Calculated properties

- Mg2FeTaO6 (R3): r²SCAN+U magnetization M 0.0 μB per atom